DFT results

Q: What does RPBE give for LiNbO3 (space group R3c) (LiNbO3-type structure, in biaxial tension in (10-10), equal strains in the plane, free along its normal)?
A: The mean in-plane true stress (at 0.8% biaxial strain) is 1.37 GPa, the mean in-plane true stress (at 2% biaxial strain) is 3.09 GPa, the mean in-plane true stress (at 3% biaxial strain) is 4.27 GPa, the mean in-plane true stress (at 4% biaxial strain) is 5.06 GPa, the mean in-plane true stress (at 4.6% biaxial strain) is 5.14 GPa and the mean in-plane true stress (at 5% biaxial strain) is 5.11 GPa.

Q: What does HSE06 on r2SCAN geometries give for an O atom (bonded to 1 In, 1 Ga and 2 Zn; 3.64 Å from the defect) at interstitial H (charge +1; as a hydroxyl; nearest metals Ga at 2.2 Å, Ga at 2.5 Å, Ga at 2.7 Å, In at 2.8 Å and Ga at 3.3 Å) in In-Ga-Zn oxide (amorphous, 2:2:1 metal atomic ratio) (remark: such values missed their lab check; a learned potential made the glass; the sign means little, as η is near 1)?
A: The quadrupole coupling C_Q of ¹⁷O is -3.87 MHz.

Q: What does DD-RSH-CAM give for a magnesium interstitial defect in hexagonal BN?
A: The distance from the Mg atom to its nearest neighbour, N (charge +2) is 2.23 Å, the distance from the Mg atom to its nearest neighbour, B (charge +1) is 2.18 Å and the distance from the Mg atom to its nearest neighbour, B (charge 0) is 2.12 Å.

Task: estimate the r2SCAN+rVV10 result for N-doped tetragonal (P42/nmc) HfO2 with N on 3.12% of anion sites and charge-compensating O vacancies on 1.56% of O sites (clamping: polar-phase (001) plane at +2% biaxial strain, orientation: lowest in energy for this phase, cell: Hf32O61N2) (remark: the tetragonal cell is distorted, and is tetragonal only on average).
Answer: mean Bader charge of Hf 2.72 e, mean Bader charge of O -1.37 e and mean Bader charge of N -1.79 e

Task: estimate the RPBE ΔSCF on r2SCAN+rVV10 geometries result for a C atom (bonded to 3 H and C; one of 2 alike) of gaseous propane (C3H8) (free molecule).
Answer: core-level C 1s binding energy (from the vacuum level, calibrated to one measured line) 290.51 eV and core-level C 1s binding-energy shift (relative to C bonded to 4 H in gaseous CH4) -0.33 eV

Q: What does PW6B95-D3(BJ)//ωB97X-D3(BJ) give for the gas-phase protolysis Rh(cod)Cp + HCOOH → Rh(HCOO)(cod) + CpH (cod: 1,5-cyclooctadiene) (remark: the same calculation in ωB97M-V missed its lab check on activation energies; part of the path wasn't followed, so the barrier may be higher)?
A: The activation enthalpy at 298 K (from separated reactants, singlet path) is 102.0 kJ/mol.

Task: estimate the B3LYP-D4/C-PCM with no outer waters result for HS⁻ in water (singlet; ligand, in any protonation state: sulfide).
Answer: harmonic wavenumber 2633 cm-1

Q: What does r2SCAN + transition-state theory with r2SCAN vibrations give for atomic Ni adsorbed on the Si-terminated (011) facet of NiSi (structure type MnP) (most stable termination, unreconstructed) (remark: this method missed its lab check on pure metals' adatoms; uses lower magnetic states in which it wasn't relaxed)?
A: The log10 of the defect's own diffusion coefficient in cm²/s at 300 °C (across [100]) is -8.0, the log10 of the surface mass-transport diffusivity δD in cm³/s at 100 °C (across [100], stoichiometric crystal) is -34.5, the log10 of the surface mass-transport diffusivity δD in cm³/s at 300 °C (across [100], stoichiometric crystal) is -26.0 and the log10 of the surface mass-transport diffusivity δD in cm³/s at 400 °C (across [100], stoichiometric crystal) is -23.7.

Q: What does r2SCAN+rVV10 give for the reaction Si-O + HCl → Si-Cl + H-O of one molecule with one Si-O bond in porous organosilica glass (SiCOH) with Me/Si = 2/3 (simulation cell: Si27C18O45H54) (product structure, for one Si–O bond (1.64 Å, Si–O–Si angle 133°) chosen for a low-lying TS, with 3 O and 1 C around the attacked Si and 2 Si around the leaving O) (remark: the glass is a bond-switching model)?
A: The distance from the attacked Si to the leaving O is 3.16 Å, the distance from the attacked Si to the molecule's Cl is 2.08 Å, the distance from the molecule's Cl to the transferred H is 2.24 Å and the distance from the leaving O to the transferred H is 0.97 Å.

Q: What does r2SCAN molecular dynamics give for the recoil ejection of H from the surface of Ru(0001), with a full layer of H in fcc hollows (topmost H, bonded to 3 Ru atoms of the slab, initial velocity along the outward normal, 1.01 nm² supercell, T = 0 K) (remark: this method missed its lab check on differences between elements' cohesive energies)?
A: The threshold recoil energy is 2.91 eV and the ratio of the threshold recoil energy to the frozen-atom removal energy is 1.00.

Task: estimate the rev-vdW-DF2 result for C6H5NH2 on clean Ta(110) (adsorbed without dissociation, 0.81/nm²).
Answer: shortest bond from adsorbate C to surface Ta 2.33 Å

Task: estimate the LAK result for interstitial O in an amorphous SiO2 stack with W(110) electrodes on both sides and 1.8 extra O per nm² (N = 8.8×10¹³ cm⁻², 1.2 Å from the electrode's outermost plane at interface 1) (remark: one site in one model; not checked against measurements).
Answer: formation energy at the electrode's Fermi level (against O2 molecules) -4.12 eV

Q: What does r2SCAN on HSE06 geometries give for a vacancy on the aluminum sublattice next to carbon replacing aluminum in alpha-Al2O3 (space group R-3c) (charge +2, spin 2, about C1 symmetry, nucleus: O with 3 Al at 1.87 to 1.94 Å, 5.07 Å from the atom with the most spin, mean of 2 alike) (remark: the ground state is unsure)?
A: The quadrupole coupling eQVzz/h of ¹⁷O is -11.2 MHz and the net spin on the atom (in its Voronoi cell) is 0.686 electrons.

Q: What does r2SCAN-D4//ωB97X-D3(BJ) give for dissociative electron attachment to gas-phase NHF yielding NF⁻ + H (remark: not checked against measurements)?
A: The thermochemical threshold energy at 0 K is 2.97 eV.

Q: What does r2SCAN+rVV10//rev-vdW-DF2 give for the decomposition C2H4* → CH2CH* + H* over Si-terminated IrSi(011), indexed with b < a < c (remark: not checked against measurements)?
A: The reaction energy (each species adsorbed separately) is -0.01 eV.

Task: estimate the r2SCAN on r2SCAN+rVV10 geometries result for H dopant on the O site at the 180° (010) domain wall in orthorhombic Pca2_1 HfO2 (tetragonal mode in antiphase across the wall, in-register polar layers (Pbca-like), +1 charge state, defect position (0.25, 0.25, 0.25) in nonpolar parent cell units, O site of coordination number 4, one defect every 53 Å² of wall, wall motion via oxygen crossing the cation layer) (remark: not checked against measurements).
Answer: barrier for the same area of wall without the defect 0.856 eV

Q: What does PBEsol on r2SCAN+rVV10 geometries give for a shorted capacitor of polar (Pca21) ZrO2 (111) between V-ended VN(111) electrodes (6 cation planes thick, rock-salt VN strained to fit the film, abrupt single-domain model, polarization counted from cubic fluorite) (remark: the same calculation in HSE06 missed its lab check; the electrode is strained by up to 6.5%; an electrode reconstructed; the film became distorted at an interface)?
A: The electron barrier (interface that the polarization points away from) is 0.59 eV, the electron barrier (interface that the polarization points toward) is 0.85 eV, the hole barrier (interface that the polarization points away from) is 3.22 eV and the hole barrier (interface that the polarization points toward) is 2.95 eV.

Q: What does r2SCAN+rVV10 give for an inhibitor layer of FC6H4NH2 (bound by FC6H4NH2 → C6H5NF* + ½ H2) on bare molybdenum(110) (lateral cell area: 1.54 nm²) (remark: this method missed its lab check on layers' densities and losses; the full layer is bonded otherwise than a lone molecule)?
A: The saturation coverage (until sites run out or further molecules gain over 2.0 eV less than the first) is 2.6 molecules per nm².

Q: What does PW6B95-D3(BJ)//ωB97X-V give for gaseous Ru(cymene) (cymene: p-cymene) (remark: the singlet is spin-contaminated, so the true gap may be twice this)?
A: The energy of the singlet relative to the triplet is 28.9 kJ/mol.

Task: estimate the r2SCAN+rVV10 result for the reaction O-H* + O-MoCl4* → (O)2MoCl3* + HCl (later ligand exchange; following O-H* + MoCl5 → O-MoCl4* + HCl; the grafted Mo is bonded to one O and one OH of the surface) on amorphous SiO2 with 4.1 OH groups per square nanometer (1.45 nm² slab cell) (remark: this method missed its lab check on barriers; a higher saddle may lie on the way; one patch of a glass that a learned potential made).
Answer: activation barrier 0.55 eV, reverse barrier (from the adsorbed products) 0.00 eV and overall barrier (largest rise from any state to a later one, desorption included) 0.97 eV

Q: What does harmonic transition-state theory on RPBE//rev-vdW-DF2 give for AlClI(a) → AlI(a) + Cl(a) on CoAl(110)-Al/Co (remark: the barrier may be far too high, as the path may not begin at the reactant's lowest pose)?
A: The log10 of the backward rate constant in s⁻¹ (300 °C, per site at unit coverages) is 8.8.

Task: estimate the transition-state theory with Eckart tunneling on ωB97M-V//ωB97X-D3(BJ) result for Ni(CO)3 + HI → NiHI(CO)3 (gas phase, oxidative addition) (remark: this method missed its lab check on rates; one step's saddle wasn't found in DFT; may be far slower at low pressure).
Answer: log10 of the reaction probability per collision (100 °C, high-pressure limit) -5.6, log10 of the reaction probability per collision (200 °C, high-pressure limit) -5.2, log10 of the reaction probability per collision (300 °C, high-pressure limit) -5.0 and log10 of the reaction probability per collision (400 °C, high-pressure limit) -4.8

Task: estimate the LAK on r2SCAN geometries result for an O atom (bonded to 3 Ga; 2.79 Å from the defect) at interstitial H (charge +1; as a hydroxyl; nearest metals Ga at 2.4 Å, Ga at 2.5 Å, Ga at 3.0 Å, Ga at 3.3 Å and Ga at 3.4 Å) in non-crystalline Ga2O3 (remark: such values missed their lab check; a learned potential made the glass).
Answer: quadrupole coupling C_Q of ¹⁷O 3.78 MHz

Task: estimate the r2SCAN+rVV10 result for a shorted capacitor of polar (Pca21) ZrO2 (001) between VO2-ended SrVO3(001) electrodes (8 cation planes thick, cubic perovskite SrVO3 strained to fit the film, abrupt single-domain model, polarization counted from cubic fluorite, planes counted from the interface that the polarization points away from) (remark: not checked against measurements; the electrode is strained by up to 6.3%; an electrode reconstructed).
Answer: mean cation Bader charge in cation plane 1 2.66 e, mean cation Bader charge in cation plane 2 2.68 e, mean cation Bader charge in cation plane 3 2.68 e, mean cation Bader charge in cation plane 4 2.68 e, mean cation Bader charge in cation plane 5 2.68 e and mean cation Bader charge in cation plane 6 2.68 e

Task: estimate the DFT-HSE06 result for V_O with added H near the a-SiO2/a-InGaZnO4 interface (5.6 Å into the a-SiO2 from interface 1) (remark: one site in one model; the passivant doesn't stay bonded at the defect; an unsure charge correction; its depth differs with its charge; not checked against measurements).
Answer: passivation reaction energy (negative if exothermic) exchanging atoms with H2 molecules (Fermi level at mid-gap of amorphous InGaZnO4) -1.82 eV

Task: estimate the ωB97M(2)//PBE0-D3(BJ) result for the gas-phase reaction Sn(iPr)(NMe2)3 + NH3 → Sn(NH2)(NMe2)3 + C3H8 (remark: not checked against measurements).
Answer: reaction enthalpy at 298 K -22.5 kJ/mol

Task: estimate the PBEsol (partly with r2SCAN force constants) + T-matrix and Boltzmann transport result for Ta on Al's site in wurtzite AlN (space group P63mc) (neutral, 2 unpaired electrons, 1e20 defects/cm³) (remark: the same calculation in r2SCAN missed its lab check; leaves out scattering by the defect's spin or reorientation).
Answer: mean phonon-defect scattering rate from the force-constant change alone (2 THz) 0.52 ns⁻¹, mean phonon-defect scattering rate from the force-constant change alone (3 THz) 3.0 ns⁻¹, mean phonon-defect scattering rate from the force-constant change alone (4 THz) 12 ns⁻¹, mean phonon-defect scattering rate from the force-constant change alone (6 THz) 110 ns⁻¹, mean phonon-defect scattering rate from the force-constant change alone (8 THz) 80 ns⁻¹ and mean phonon-defect scattering rate from the force-constant change alone (12 THz) 58 ns⁻¹

Q: What does optB88-vdW//r2SCAN+rVV10 give for the reaction C4H9S* → C4H9* + S* at a full inhibitor layer of butanethiol (bound by BuSH → C4H9S* + ½ H2; 5.6 per nm²) on TiN(100) (clean surface) (lateral cell area: 1.78 nm²) (remark: r2SCAN+rVV10 missed its lab check on layers' densities and losses; the products may lie far above their lowest places)?
A: The reaction energy (to the adsorbed products) is 2.22 eV.

Q: What does ωB97M-V//ωB97X-D3(BJ) give for dissociative electron attachment to gas-phase CH2SiH3 yielding SiH3CH⁻ + H (parent molecule: silylmethyl radical) (remark: not checked against measurements)?
A: The thermochemical threshold energy at 0 K is 3.25 eV.

Q: What does DFT (LDA) give for rutile TiO2 with 4 Al for Ti and 4 Ta for Ti in 8 formula units (lowest arrangement found, stress-free, space group P-421m, the ideal rutile cell's axes a ≤ b) (remark: the same calculation in r2SCAN+rVV10 missed its lab check; undoped rutile TiO2 comes out much too soft)?
A: The soft-mode frequency along a is 125 cm-1, the soft-mode frequency along b is 125 cm-1, the soft-mode frequency along c is 357 cm-1, the soft-mode share of the ionic permittivity along a is 0.40, the soft-mode share of the ionic permittivity along b is 0.40 and the soft-mode share of the ionic permittivity along c is 0.72.

Q: What does DFT-r2SCAN give for the (10-15) symmetric tilt grain boundary about the [1-210] axis in hcp Os?
A: The shortest Os-Os distance is 2.45 Å.

Task: estimate the ωB97M-V//PBE0-D3(BJ) result for the gas-phase reaction Pd(dmp)2 → Pd(dmp) + dmp (dmp: 3-dimethylaminopropyl) (remark: not checked against measurements; unsure, as CCSD(T) disagrees).
Answer: bond dissociation enthalpy at 298 K 333.5 kJ/mol, Gibbs energy of reaction at 298 K and 1 bar 258 kJ/mol, Gibbs energy of reaction at 500 K and 1 bar 206 kJ/mol and Gibbs energy of reaction at 700 K and 1 bar 155 kJ/mol